Computed values

DFT (PBEsol) predicts that Fe4Co3Ni (space group I4/mmm) (remark: doubtful: it includes the strain energy of another functional's geometry) has a ΔHf of 0.01 eV/atom. DFT (PBE) gives Hf2Zr3Ga (space group P-6m2) (remark: doubtful: it includes the strain energy of another functional's geometry) a ΔHf of -0.09 eV/atom. DFT (PBEsol) predicts that CaZn2Ge2 (space group P4/nmm) has a ΔHf of -0.36 eV/atom. rSCAN predicts that HfSnS₄ (space group P4̄m2) (remark: doubtful: it includes the strain energy of another functional's geometry) has a ΔHf of -0.91 eV/atom.